* α-cristobalite SiO2(101) with 4.9 single silanols per nm², band of the O-H stretch of OH bonded to Zr (one mode per cell) at the reacting site after the step Zr-O-H* + HfCl4 → Zr-O-HfCl3* + HCl (earlier: ZrCl4 binds at O-H and loses Cl as HCl, then H2O replaces the grafted group's Cl with OH, releasing HCl (three times)), 1.6 nm² cell: rev-vdW-DF2 (remark: the product may have lower forms) average length of the stretching bonds 0.970 Å